Calculated properties

According to r2SCAN meta-GGA, Sr2NiRhCu6 in R-3 has a K0 of 87 GPa.
At the r2SCAN meta-GGA level, Mg2SnSiP4 in I-4 shows an ab-plane hole mass of 0.82 mₑ and an effective mass of holes in the c direction of 0.67 mₑ.